| formula | space group | system | functional | remark | result |
|---|---|---|---|---|---|
| H-terminated Ge(111) (one H per surface Ge atom) | - | etch step (*Ge)SiH2Cl + H2O(g) → *GeH + SiH2Cl(OH)(g) (H2O breaking the last Si-Ge back bond), 1.25 nm² cell | r2SCAN+rVV10 | - | zero-point correction to the activation barrier (from the adsorbed state) 0.01 eV; zero-point correction to the transition-state energy (relative to the separated reactants) 0.06 eV; zero-point correction to the adsorption energy before reaction 0.05 eV; zero-point correction to the reaction energy (from the separated reactants to the separated products) -0.01 eV |
| gas-phase ion-pair formation e⁻ + Sc(NH2)(OiPr)2 → Sc(NH2)(OiPr)⁺ + OiPr⁻ + e⁻ | - | - | B2GP-PLYP-D3(BJ)//ωB97X-D3(BJ) | not checked against measurements | thermochemical threshold energy at 0 K 9.03 eV |
| gaseous CoCp(PMe3)⁺ | - | quartet, cation of: (cyclopentadienyl)(trimethylphosphine)cobalt | ωB97X-D3(BJ) | - | shortest Co-C distance (center to ligand) 2.136 Å; longest Co-C distance (center to ligand) 2.256 Å; Co-P distance 2.318 Å; Cp-Co-P angle 143 degrees |
| layer of atomic N on the Si/Ti-terminated C54-TiSi2(131) surface | - | axes a < b < c, 5.4 N atoms/nm² | BEEF-vdW on rescaled rev-vdW-DF2 geometries | the same calculation in rev-vdW-DF2 missed its lab check on pure metals | mean adsorption energy per N atom (N taken from gaseous NH3 minus 3/2 H2, negative if exothermic) -0.31 eV |
| moly disilicide | I4/mmm | vacancy-mediated migration of bismuth, on Si's site, paired with a vacancy of Si | r2SCAN meta-GGA | not checked against measurements; may not be converged with the cell's size | solute-vacancy binding energy (positive if they attract) 1.27 eV |
| 4H-carborundum | P63mc | native carbon interstitial complexed with magnesium substituting for silicon (C_i–Mg_Si), on the quasi-cubic site of Si, net spin 0 μB at charge +2 and 1 μB at charge +1, in a metastable form at charge +2 | HISS | it has rearranged away from the named sites; the same atoms are lower as another defect; this method missed its lab check | transition level above valence band (+2/+1) 0.50 eV; transition level below conduction band (+2/+1) 3.18 eV |
| clean aluminum (111) surface | - | ordered monolayer of the phosphonic acid C18H39O3P (R-PO(OH)2 → RPO3H* + ½ H2, R = octadecyl), 4.84 molecules per nm², 1 per cell | r2SCAN+rVV10 on rev-vdW-DF2 geometries | this kind of calculation missed its lab check; such changes were mostly too negative; a thicker slab binds a little more weakly | change in work function on coating -2.23 eV |
| A-lanthanum(III) oxide | - | germanium substituting for lanthanum (Ge_La), charge 0, spin 1/2, about C3v symmetry, nucleus: O with 5 La at 2.39 to 2.84 Å, 3.39 Å from the atom with the most spin, mean of 3 alike | HSE06 hybrid DFT | this charge is never the stable one | principal ¹⁷O hyperfine value (smallest in size) -3.70 MHz; principal ¹⁷O hyperfine value (middle in size) -3.79 MHz; principal ¹⁷O hyperfine value (largest in size) -7.15 MHz; core-polarization part of the isotropic ¹⁷O hyperfine coupling 0.72 MHz |
| tetragonal polymorph of HfO2 (P42/nmc) with 12.5% of its cation sites taken by Sc and 6.25% by W | - | stress-free, one quasi-random Hf26Sc4W2O64 cell | HSE06 hybrid DFT | the same calculation in r2SCAN+rVV10 missed its lab check; the tetragonal cell is distorted, and is tetragonal only on average | mean static permittivity (at fixed strain) 33.0; lowest principal static permittivity (at fixed strain) 22.4; middle principal static permittivity (at fixed strain) 35.9; highest principal static permittivity (at fixed strain) 40.7 |
| clean platinum (111) surface | - | ordered monolayer of the sulfonic acid C6H6O3S (R-SO3H → RSO3* + ½ H2, R = phenyl) | rev-vdW-DF2 | not checked against measurements; a small difference, which magnifies errors; at one density or more, includes a rearrangement of the surface | reaction energy per added molecule (on going from 3.75 to 4.28 per nm², negative if favourable) -1.1 eV; reaction energy per added molecule (on going from 4.28 to 5.00 per nm², negative if favourable) -1.1 eV |
| Q³ α-cristobalite SiO2(101) surface (4.9 SiOH nm⁻²) | - | band of the C-H stretch of CH bonded to two C and O (one mode per cell) at the reacting site after the step O-HfCl3* + iPrOH → O-HfCl2(OiPr)* + HCl (earlier: HfCl4 binds at O-H and loses Cl as HCl), 1.6 nm² cell | r2SCAN+rVV10 | the product may have lower forms | mean length of the stretching bonds 1.098 Å; Cartesian force constant between the bond's two atoms (along the bond) 28.4 eV/Å² |
| reaction Sc(N(CH3)2)2* + H* → Sc(N(CH3)2)* + HN(CH3)2* on Sc/Si-terminated ScSi(010) (axes c < a < b) | - | - | RPBE//rev-vdW-DF2 | this method puts whole depositions too far uphill | reaction energy (each species adsorbed separately) 1.05 eV |